DFT results

crystal	space group	case	theory	remark	highest zone-center phonon [cm⁻¹]
Mg₅Zn₂O₇	#12	-	MACE-MPA-0+D3(BJ) (machine-learned potential)	without LO-TO splitting	555
CoNiSi₄	#123	at 6 GPa	DFT (LDA)	without LO-TO splitting	464
NiRhZnSi	#216	at 6 GPa	DFT-PBE	without LO-TO splitting	281
CsCl-type TaMo	-	shear strain of +3.6% between the [001] and [110] directions	PET-OMat-S (machine-learned potential)	without LO-TO splitting	225
GeSi₂	#164	+2% isotropic strain within the (0001) plane	Tersoff (force field)	without LO-TO splitting	509
B2 TmMg	-	-	DFT (LDA)	without LO-TO splitting	211
CsCl-type CaTl	Pm-3m	+1.12% shear strain between [001] and [110]	DFT (LDA)	without LO-TO splitting	143
Ca₂TiNbO₆	#123	-	SevenNet-0 (machine-learned potential)	without LO-TO splitting	632